Simulation summary

[DD-PBE0] amorphous InGaZnO4 with one O atom replaced by Cl, original O-site coordination: 1 Ga + 3 Zn at 1.92, 1.94, 1.99 and 2.06 Å, respectively (remark: a learned potential made the glass; not checked against measurements; one site in one model): V_O filling energy per ½Cl2 (charge 0 vacant, +1 occupied, ε_F at the CBM, negative if energy is released) = -2.00 eV, V_O filling energy per ½Cl2 (charge +2 vacant, +1 occupied, ε_F at the CBM, negative if energy is released) = -3.30 eV